Simulation summary

vacant O site near the interface of SiO2 on both polar faces of GaN, 3.0 Å into the amorphous SiO2 from interface 1, the Ga face, (0001), of GaN against SiO2, total charge +1, reaction: Si-H-Si → Si-Si + H on a nearby anion by DFT-r2SCAN (remark: one path at one site in one model; the products have a lower arrangement; not checked against measurements) -> energy of the transition state relative to the final state 1.59 eV, energy of reaction (final minus initial state) 0.65 eV
single MoS2 layer, etch step O3(g) → O (on 1 S) + O2 (near the surface, with no covalent bond to it) (O3 breaking its O-O bond), 1.40 nm² supercell by rev-vdW-DF2//r²SCAN+rVV10 (remark: not checked against measurements; a spin crossing wasn't calculated; its electronic state is in doubt) -> activation barrier in the reverse direction 2.27 eV
Si0.5Ge0.5(100)-(2×1):Cl (one Cl per dimer atom), etch step (*Si)SiCl3 → *SiCl + SiCl2(g) (SiCl2 leaving; once the site has reacted with 2 Cl2), reacting Si with initial Si–Cl 2.05, 2.05, 2.06 Å and Si–Si 2.46 Å, 2.06 Å and 2.46 Å bonds cleaved, 1.22 nm² supercell by rev-vdW-DF2//r²SCAN+rVV10 (remark: r2SCAN+rVV10 missed its lab check on barriers; includes the strain of a crowded layer; may include the relief of strain in an etched pit; one random arrangement of the alloy) -> reverse barrier from the adsorbed products 0.07 eV
4H-SiC(0001):H (1 H per top Si), etch step (*C)SiH3 + H(g) → *C• + SiH4(g) (H• breaking the last Si-C back bond, from the Si side; once the site has reacted with 2 H2), cell area 0.98 nm² by HSE06-D3(BJ)//r²SCAN+rVV10 with a ωB97M-V cluster correction (remark: r2SCAN+rVV10 missed its lab check on barriers; a lower path may exist; may include the relief of strain in an etched pit; on the hexagonally stacked one of this polytype's two terraces; semilocal DFT tends to lower or remove radicals' barriers) -> reverse barrier from the adsorbed products 2.45 eV
α-cristobalite SiO2(101) with a single-silanol surface concentration of 4.9 × 10¹⁴ cm⁻², reaction O-SiH2(NHtBu)* + HCOOH → O-SiH2(O2CH)* + tBuNH2 (co-reactant's ligand exchange; following O-H* + SiH2(NHtBu)2 → O-SiH2(NHtBu)* + tBuNH2; the grafted Si is bonded to one O of the surface), cell area 1.63 nm² by HSE06-D3(BJ)//r²SCAN+rVV10 (remark: r2SCAN+rVV10 missed its lab check on barriers; a barrierless path may exist; a higher saddle may lie on the way; a lower path may exist; the by-product is still bonded; the saddle covers only a later part of the step; the saddle covers only part of the step) -> reverse barrier from the adsorbed products 0.02 eV
regular C-C bond near the interface of SiO2 with the (0001) and (000-1) faces of 4H-SiC (model 4), 1.1 Å into the 4H-SiC from interface 1, the Si face, (0001), of 4H-SiC against SiO2, total charge 0, reaction: C-C + H2S → C-SH + H-C by DFT-r2SCAN (remark: one path at one site in one model; an end point may not be fully relaxed; more than one step, with one saddle converged; the path dips below its end; not checked against measurements) -> energy of the transition state relative to the final state 1.60 eV
hydrogen-passivated Si(100)-2×1 surface with one hydrogen atom on each dimer atom, etch step (*Si)2(*SiH)SiH + Br(g) → (*Si)2(*SiH)Si• + HBr(g) (Br• taking H), cell area 1.18 nm² by HSE06-D3(BJ)//r²SCAN+rVV10 (remark: this method missed its lab check on barriers; a barrierless path may exist; a lower path may exist; semilocal DFT tends to lower or remove radicals' barriers; the product is barely a minimum; the saddle may be that of another motion) -> reverse barrier from the adsorbed products 0.01 eV, overall activation barrier including desorption (largest uphill energy difference from any state to a later one) 0.34 eV
chlorinated monoclinic HfO2(-111), with 9.2 Cl per nm², ligand transfer Cl* + H(Me2amd) → Me2amd* + HCl (Me2amd = N,N'-dimethylacetamidinate), which hands Me2amd to a top Hf atom (originally bonded to 4 O and 3 Cl), 1.31 nm² cell by HSE06-D3(BJ)//r²SCAN+rVV10 (remark: r2SCAN+rVV10 missed its lab check on barriers; a far lower form of the product probably exists; a lower path may exist; a surface atom is also pulled from its site; includes the strain of a crowded layer; the saddle may be that of another motion) -> reverse barrier from the adsorbed products 0.25 eV
NH2/OH/NH-terminated a-Si2N2O (1.7, 3.4 and 3.4 groups/nm², respectively), etch step (*NH)2(*O)Si(OH) + HF(g) → (*NH)2SiF(OH) + *OH (HF breaking the Si-O back bond), Si site, starting coordination 2 O (1.62, 1.66 Å) + 2 N (1.70, 1.73 Å), rupture of the 1.66 Å bond, lateral cell area 1.18 nm² by rev-vdW-DF2//r²SCAN+rVV10 (remark: r2SCAN+rVV10 missed its lab check on barriers; a higher saddle may lie on the way; its edge-sharing tetrahedra may be unusually reactive; one patch of a glass that a learned potential made; one site of one small amorphous model; the product has a lower form; the surface is metastable, as it has a lower form) -> backward activation energy Ea,b 1.32 eV
amorphous Ta2O5 with 4.7 OH per nm², etch step *Ta + *OH + HCl(g) + H2O(g) → *Ta-Cl + H2O(g) + H2O(g) (HCl turning OH into H2O, with H2O as the proton's relay), at a site with one Ta that starts bonded to O at 1.90, O at 1.90, O at 1.90, O at 2.04, O at 2.09 and O at 2.10 Å, 1.27 nm² cell by RPBE//r²SCAN+rVV10 (remark: not checked against measurements; a higher saddle may lie on the way; one patch of a glass that a learned potential made; the saddle covers only a later part of the step; the saddle covers only part of the step; the surface is metastable, as it has a lower form) -> reverse barrier from the adsorbed products -0.09 eV
a-Si3N4 with coverages of 4.3 nm⁻² for F and 4.3 nm⁻² for NH, etch step (*N)3SiF + HF(g) + NH3(g) → (*N)2SiF2 + *NH + NH3(g) (HF breaking the Si-N back bond, with NH3 as the proton's relay), fourfold-coordinated Si, initially 1.58 Å from F and 1.73/1.77/1.80 Å from its N neighbors, 1.80 Å bond dissociates, 1.16 nm² simulation cell by RPBE//r²SCAN+rVV10 (remark: r2SCAN+rVV10 missed its lab check on barriers; a barrierless path may exist; a higher saddle may lie on the way; a lower path may exist; its edge-sharing tetrahedra may be unusually reactive; one patch of a glass that a learned potential made; one site of one small amorphous model; the saddle covers only a later part of the step; the saddle covers only part of the step; the surface is metastable, as it has a lower form) -> reverse barrier from the adsorbed products 3.23 eV
O monovacancy near the interface of Al2O3-capped, In-terminated InP(001), 1.1 Å into the amorphous Al2O3 from interface 1, the upper cation-terminated (001) face of InP against Al2O3, total charge +1, reaction: H in the O vacancy → the vacancy + H on a nearby anion by DFT-r2SCAN (remark: one path at one site in one model; the end is hardly a minimum; the products have a lower arrangement; the end differs between HSE06 and r2SCAN; not checked against measurements) -> energy of the transition state relative to the final state 0.01 eV, energy of reaction (final minus initial state) 1.36 eV
a Si dangling bond (backed by three O) near the interface of SiO2 on Si0.75Ge0.25(001) strained to Si, 3.6 Å into the amorphous SiO2 from interface 2, total charge 0, reaction: Si• + H2O → Si-OH + H by LC-ωPBE (remark: one path at one site in one model; the bonds that change differ from those named; the released atom ends up bonded, not free; not checked against measurements) -> energy of the transition state relative to the final state 2.23 eV
near-interfacial As-centered dangling bond in Al2O3-on-In0.5Ga0.5As(110) (back-bond atoms: 2 Ga, 1 In), 1.1 Å into the In0.5Ga0.5As from interface 2, the lower (110) face of In0.5Ga0.5As against Al2O3, total charge 0, reaction: As-H → bare As + H in a nearby bond by DFT-r2SCAN (remark: one path at one site in one model; the products have a lower arrangement; not checked against measurements) -> energy of the transition state relative to the final state 0.41 eV, energy of reaction (final minus initial state) 0.43 eV
clean Ge(111)-(2×2) adatom reconstruction, reaction PH2C(CH3)3(g) → PH2* + C(CH3)3* (dissociative adsorption; PH2 goes to the Ge rest atom and C(CH3)3 to the Ge adatom) at an adatom and the nearest rest atom (bare Ge and bare Ge), 1.66 nm² supercell by HSE06-D3(BJ)//r²SCAN+rVV10 (remark: r2SCAN+rVV10 missed its lab check on barriers; other bonds change too) -> ΔE‡_rev 2.08 eV
GaN (0001) slab carrying 0.75 F per top Ga, etch step *GaF + *N + HF(g) + H2O(g) → *GaF-F + *N-H + H2O(g), where F is shared with Ga (HF splitting its H-F bond over GaF and N, with H2O as the proton's relay), N site, starting N-Ga bonds (Å): 1.95, 1.97, 1.98, 1.99, cell 1.05 nm² by rev-vdW-DF2//r²SCAN+rVV10 (remark: not checked against measurements; a barrierless path may exist; a higher saddle may lie on the way; a lower path may exist; other bonds change too; the barrier may be largely the molecule's release from another site; the polar slab has an unscreened field; the product isn't quite the equation's; the saddle covers only a later part of the step; the saddle covers only part of the step) -> reverse barrier from the adsorbed products 1.24 eV
normal Ge-Ge bond in the near-interface region of GeO2 on (001)-oriented Ge (model 2), 0.0 Å into the Ge from interface 1, total charge +1, reaction: Ge-H-Ge → Ge-Ge + H on a nearby anion by HISS (remark: one path at one site in one model; the products have a lower arrangement; not checked against measurements) -> energy of the transition state relative to the final state 2.46 eV, energy of reaction (final minus initial state) -0.81 eV
bare Cu2O(111), etch step *Cu + *OH + HBr(g) → *Cu-Br + H2O(g) (HBr turning OH into H2O; once the site has reacted with 1 HBr), 1.24 nm² cell by rev-vdW-DF2//r²SCAN+rVV10 (remark: not checked against measurements; a barrierless path may exist; a higher saddle may lie on the way; the saddle covers only a later part of the step; the saddle covers only part of the step; the surface is metastable, as it has a lower form) -> reverse barrier from the adsorbed products 1.41 eV
hydroxylated monoclinic ZrO2(-111) with 4.5×10¹⁴ cm⁻² bridging OH groups, reaction (O)2Zr(NMe2)2* + H2O → (O)2Zr(NMe2)(OH)* + HNMe2 (co-reactant's ligand exchange; following O-H* + Zr(NMe2)4 → O-Zr(NMe2)3* + HNMe2 and then O-H* + O-Zr(NMe2)3* → (O)2Zr(NMe2)2* + HNMe2; the grafted Zr is bonded to four O of the surface), 1.33 nm² supercell by r²SCAN+rVV10 (remark: this method missed its lab check on barriers; a higher saddle may lie on the way; the saddle covers only a later part of the step; the saddle covers only part of the step) -> reverse activation barrier with an intermediate as starting state 0.26 eV
missing oxygen atom near the interface of o-HfO2(100) on a-SiO2, 5.8 Å into the orthorhombic HfO2 from interface 1, total charge +1, reaction: H in the O vacancy → the vacancy + H on a nearby anion by DFT-r2SCAN (remark: one path at one site in one model; the end is hardly a minimum; not checked against measurements) -> energy of the transition state relative to the final state 0.02 eV, energy of reaction (final minus initial state) 2.93 eV
θ-phase TaN(0001) with one monolayer of NH occupying the lattice sites of the next N layer, reaction N-TaCl4* + H → N-TaCl3* + HCl (ligand's removal by a hydrogen atom; following N-H* + TaCl5 → N-TaCl4* + HCl; the grafted Ta is bonded to one N of the surface), 0.89 nm² supercell by rev-vdW-DF2//r²SCAN+rVV10 (remark: not checked against measurements; a structure isn't fully relaxed; its electronic state is in doubt; other bonds change too) -> reverse barrier from the adsorbed products 3.02 eV
hydroxylated α-Al2O3(0001), with 15.3 bridging OH per nm², reaction O-H* + (O)2SiH(NMe2)* → (O)3SiH* + HNMe2 (later ligand exchange; following O-H* + SiH(NMe2)3 → O-SiH(NMe2)2* + HNMe2 and then O-H* + O-SiH(NMe2)2* → (O)2SiH(NMe2)* + HNMe2; the grafted Si is bonded to two O of the surface), cell area 1.37 nm² by HSE06-D3(BJ)//r²SCAN+rVV10 (remark: r2SCAN+rVV10 missed its lab check on barriers; a higher saddle may lie on the way; the by-product is still bonded) -> reverse barrier from the adsorbed products 0.91 eV
Ge-centred dangling bond with Si₂Ge back-bonds near the SiO2/Si0.25Ge0.75(001) interface with Si0.25Ge0.75 at its own relaxed lattice constant, 0.9 Å into the Si0.25Ge0.75 from interface 1, total charge 0, reaction: Ge-H → H in one of that atom's back bonds by RPBE (remark: one path at one site in one model; the products have a lower arrangement; the same calculation in HSE06 missed its lab check) -> energy of the transition state relative to the final state 0.22 eV, energy of reaction (final minus initial state) 1.22 eV
fivefold-coordinated site on ScF3(100), ligand transfer F* + HBr → Br* + HF, which hands Br to a top Sc atom (originally bonded to 5 F), 1.62 nm² supercell by rev-vdW-DF2//r²SCAN+rVV10 (remark: r2SCAN+rVV10 missed its lab check on barriers; a higher saddle may lie on the way; a lower path may exist; the saddle covers only a later part of the step; the saddle covers only part of the step; the saddle may be that of another motion) -> reverse barrier from the adsorbed products 0.13 eV